First-principles data

At the r²SCAN level, LaCu5 (F-43m) (remark: without LO-TO splitting) shows a maximum zone-center phonon frequency (no LO-TO splitting) of 264 1/cm.
At the PET-MAD-S 1.6 (machine-learned potential) level, tetragonal PtLiBa (P4/nmm) (remark: without LO-TO splitting) shows a maximum zone-center phonon frequency (no LO-TO splitting) of 367 1/cm.
At the r2SCAN+D3(BJ) level, monoclinic C4H10Se (P21) (at 4 gigapascals) (remark: without LO-TO splitting) shows a maximum zone-center phonon frequency (no LO-TO splitting) of 3188 1/cm.
According to PET-OMAD-S (machine-learned potential), tetragonal Sc2YP3 (I4/mmm) (remark: without LO-TO splitting) has a maximum zone-center phonon frequency (no LO-TO splitting) of 326 1/cm.
According to PBEsol, orthorhombic Al2GaPAs2 (Imm2) ((100)-plane biaxial strain: -1%) (remark: without LO-TO splitting) has a maximum zone-center phonon frequency (no LO-TO splitting) of 435 1/cm.
At the rVV10 level, monoclinic C7H4NiO2S7 (C2/c) (at 4 gigapascals) (remark: without LO-TO splitting) shows a maximum zone-center phonon frequency (no LO-TO splitting) of 3069 1/cm.
At the PBEsol level, monoclinic SnNi2Ba2 (C2/c) (remark: without LO-TO splitting) shows a maximum zone-center phonon frequency (no LO-TO splitting) of 150 1/cm.
At the GFN1-xTB (tight binding) level, RhCu11 (C2/m) (remark: without LO-TO splitting) shows a maximum zone-center phonon frequency (no LO-TO splitting) of 167 1/cm.
At the SevenNet-0 (machine-learned potential) level, tetragonal rubidium tellurate (I4/mmm) (remark: without LO-TO splitting) shows a maximum zone-center phonon frequency (no LO-TO splitting) of 656 1/cm.
At the r²SCAN level, rock-salt yttrium(III) nitride (Fm-3m) ((110)-plane biaxial strain: -0.8%) (remark: without LO-TO splitting) shows a maximum zone-center phonon frequency (no LO-TO splitting) of 229 1/cm.
According to PET-OMat-S (machine-learned potential), tetragonal CoMn3Y2Si4 (P-4m2) (remark: without LO-TO splitting) has a maximum zone-center phonon frequency (no LO-TO splitting) of 402 1/cm.
At the MACE-MPA-0 (machine-learned potential) level, hexagonal PdCuNi10 (P-6m2) (remark: without LO-TO splitting) shows a maximum zone-center phonon frequency (no LO-TO splitting) of 280 1/cm.
At the SevenNet-l3i5 (machine-learned potential) level, LaCoAl4 (Cmcm) (remark: without LO-TO splitting) shows a maximum zone-center phonon frequency (no LO-TO splitting) of 374 1/cm.
At the PBEsol level, orthorhombic BiLi9Sb2 (Immm) ((001)-plane biaxial strain: -0.75%) (remark: without LO-TO splitting) shows a maximum zone-center phonon frequency (no LO-TO splitting) of 402 1/cm.
At the PET-MAD-S 1.6 (machine-learned potential) level, trigonal ZnSn2Sb2 (P3m1) (remark: without LO-TO splitting) shows a maximum zone-center phonon frequency (no LO-TO splitting) of 190 1/cm.
According to PBEsol, tetragonal NiTiC2 (P4/nmm) (remark: without LO-TO splitting) has a maximum zone-center phonon frequency (no LO-TO splitting) of 1316 1/cm.